According to DFT-PBEsol, perovskite SrTiO3:Al,Nb (1 Al_Ti + 1 Nb_Ti per 8 f.u.) (unstressed, most stable arrangement identified, Pm space group, pseudo-cubic notation with a ≤ b ≤ c) (remark: not checked against measurements) has a unit-cell dimension a of 3.883 Å, a lattice parameter b of 3.883 Å, a lattice parameter c of 3.904 Å, a V/f.u. of 58.85 Å3 and an average bond angle at the anions bridging octahedra of 171.8 deg.

According to DFT-r2SCAN, CsAuCl3 in Pm-3m (remark: without dispersion, so weakly bound layers or chains may lie too far apart) has a unit cell dimension a of 5.143 Å.

At the DFT (LDA) level, rock salt AlN with Lu on 33.3% of the cation sites (stress-free, one quasi-random Al32Lu16N48 cell) (remark: not checked against measurements) shows an a-axis length of 4.292 Å.

According to DFT-r2SCAN, wurtzite ZnO with 2.08% of the anions replaced by Se (fully relaxed Zn48O47Se supercell) (remark: not checked against measurements) has an a-axis length of 3.250 Å and a lattice constant c of 5.238 Å.

At the DFT-PBEsol level, HfO2 (polar orthorhombic Pca2₁) doped with In on 6.25% of the cation sublattice and charge-balanced by vacancies on 1.56% of O sites ((111) film, +2% epitaxial strain, one Hf30In2O63 SQS supercell) (remark: not checked against measurements) shows an a-axis length of 5.284 Å, a lattice constant b of 5.069 Å and a lattice constant c of 5.086 Å.

At the r²SCAN+rVV10 level, perovskite BaTiO3:Al,Ta (1 Al_Ti + 1 Ta_Ti per 8 f.u.) (lowest-energy config. found, stress = 0, SG Cm, pseudocubic a ≤ b ≤ c) (remark: not checked against measurements) shows a unit-cell dimension a of 3.993 Å, a lattice parameter b of 3.993 Å, a lattice parameter c of 4.005 Å, a V/f.u. of 63.84 Å3, an average bond angle at the anions bridging octahedra of 175.1 deg and a maximum lattice angle deviation from 90° of 0.1 deg.

At the RPBE level, Cu shows a unit cell dimension a of 3.673 Å. In the lab, Cu (Fm-3m) shows a = 3.61 Å (fcc, 298 K).

According to DFT-PBEsol, AlN, layered hexagonal, buckling suppressed by constraint, cation-site dopants Ca (8.33%) and Si (8.33%) (+1% biaxial strain relative to the wurtzite phase's (0001) plane, one Al40Ca4Si4N48 SQS cell) (remark: not checked against measurements) has an a-axis length of 3.180 Å and a lattice constant c of 4.405 Å.